formula; space group; system; method; m*_DOS,e (HSE06) [m_0]
tetragonal MgZnSe₂; I4̄2d; -; HSE06 with spin-orbit coupling where it matters, at 300 K; 0.18
monoclinic Ga₃AlN₄; Pm; -; HSE06 with spin-orbit coupling where it matters, at 300 K; 0.24
triclinic Ba₃Ga₄O₉; P1̄; -; HSE06 with spin-orbit coupling where it matters, at 300 K; 0.39
orthorhombic zinc tin nitride; Pna2₁; carriers: electrons; HSE06 with spin-orbit coupling where it matters, at 300 K; 0.12
tetragonal MgSnP₂; I4̄2d; -; HSE06 with spin-orbit coupling where it matters, at 300 K; 0.17
trigonal Ge₃Te₂Se; P3̄m1; -; HSE06 with spin-orbit coupling where it matters, at 300 K; 0.15
monoclinic Sr₅Ga₆O₁₄; P2₁/c; -; HSE06 with spin-orbit coupling where it matters, at 300 K; 0.37
tetragonal Cd₂TeSe; P4̄m2; -; HSE06 with spin-orbit coupling where it matters, at 300 K; 0.10
pyroxene-type BiGaO₃; -; -; HSE06 with spin-orbit coupling where it matters, at 300 K; 0.39
Ga2GeSe; I-42d; -; HSE06 with spin-orbit coupling where it matters, at 300 K; 0.07